DFT results

Sn2GaInCu12 in P-6m2; r2SCAN-L (remark: doubtful: it includes the strain energy of another functional's geometry); ΔH_mix relative to Cu6InSn (P-6m2) and Cu6GaSn (P-6m2) 3.253 meV atom⁻¹